DFT results

Within HSE, CrAsSe in P213 is found to have a calculated least direct gap of 1.88 eV.

Ba2Sr3Ge4 in P21/c was studied in r²SCAN, where its states at the Fermi level equals 0.59 per eV per atom.

Ir2O12Y5 in C2/m was studied in r²SCAN, where its gap slope with pressure equals -4.0 meV/GPa, its calculated gap slope with log volume equals 0.66 eV, its calculated least direct gap slope with log volume equals 0.56 eV, its log moment slope with log volume equals 0.02 and its hydrostatic bulk modulus equals 163 GPa.

Within r²SCAN, AgCa3Ga3Sn2 in P-62m is found to have a permittivity at 633 nm (ε1) of -9.4 and a permittivity at 633 nm (ε2) of 33.